hexagonal BaPtTe (P-6m2, no. 187) / DFT (r2SCAN) / calculated energy gap: 0.0 eV